Simulation summary

| crystal | case | theory | remark | apparent activation energy relative to the gas-phase reactant [eV] |
|---|---|---|---|---|
| the reaction Ru(CH2CHCH2)2(cod)* → Ru(CH2CHCH2)2* + cod* on Ru(0001) precovered with 1.9 CH2CHCH2 per nm² | 1.59 nm² cell, cod: 1,5-cyclooctadiene | RPBE//rev-vdW-DF2 | DFT didn't follow the whole path; the saddle is mainly another motion than the bond's breaking | 3.32 |